LAK on r²SCAN geometries predicts that an In atom (bonded to 5 O; 3.82 Å from the defect) at an O vacancy holding one H (charge +1; as H on metal; the missing O was bonded to 1 In and 2 Zn; nearest metals Zn at 2.0 Å, In at 2.1 Å, Zn at 2.3 Å, Ga at 2.8 Å and Ga at 3.0 Å) in non-crystalline InGaZnO4 (remark: such values missed their lab check, which had only other elements; a learned potential made the glass) has a ¹¹⁵In nuclear quadrupole coupling constant (C_Q) of 216 MHz.